Simulation summary

With DFT-r2SCAN, we obtain for PtCu2Au7AlO2 (P3m1) a net magnetic moment μ of 0.00 μB/atom. With DFT-r2SCAN, we obtain for W2Os5BeB2 (P4/mbm) an average volume per atom of 12.1 A^3/atom. Calculations on Ca₂GeO₄ (Pnma, No. 62) with strained cells' stresses (r²SCAN) yield a longitudinal elastic constant supplied to AMSET of 157 GPa. Calculations on KCuTe (P63/mmc) with r²SCAN+rVV10 with independent particles and HSE06's gap, at long wavelengths yield an independent-particle birefringence Δn in the long-wavelength limit of 0.542 and an index of refraction n(λ → ∞) at the independent-particle level of 2.48. With DFT-r2SCAN, we obtain for AlZn₂SbN₄ (Pc, No. 7) a formation energy from the elements of -0.41 eV atom⁻¹. With r²SCAN+rVV10, we obtain for In₇Te₁₀ (R32, No. 155) a formation energy from the elements of -0.42 eV atom⁻¹. With DFT-HSE06, we obtain for V₂ZrO₆I₂ (P-3m1, No. 164) a computed Eg (direct) of 2.86 eV. Calculations on Li₂Ge (P6/mmm, No. 191) with DFT-r2SCAN yield a formation energy from the elements of -0.34 eV atom⁻¹.